At the RPBE ΔSCF on r²SCAN+rVV10 geometries level, a surface Ru atom (bonded to 9 Ru, and to C of the adsorbate; 1.1 Å below the adsorbate-free surface's top heavy atom) beside the adsorbed product of the step Ru(dmbd)(CO)3 → Ru(dmbd)(CO)2* + CO* (dmbd = 2,3-dimethylbutadiene) on (2×2)-O_hcp/Ru(0001) at θ_O = 0.25 (surface coverage 0.99 nm⁻²) (remark: its lab check passed, but had no case like this; the product may have lower forms) shows a Ru 3d5/2 BE (vs. E_F, one-point calibration to experiment) of 279.82 eV and a ruthenium 3d5/2 core-electron binding energy shift (ΔCEBE) from the same level in the substrate of -0.18 eV.
According to r²SCAN ΔSCF on r²SCAN+rVV10 geometries, a surface Ru atom (bonded to H, 6 Al and 4 Ru, and to Si of the adsorbate; 0.1 Å above the adsorbate-free surface's top heavy atom; one of 2 alike) beside reacted SiH2(NMe2)2 (split into C4H12N2Si (on Al and Ru) and 2 × H (on Ru)) on bare RuAl(110) (coverage 1.00 per nm²) (remark: its lab check passed, but had no case like this; its calibration, in a metal, may not carry over; other products may be lower) has a Ru 3d5/2 BE (vs. E_F, one-point calibration to experiment) of 278.91 eV.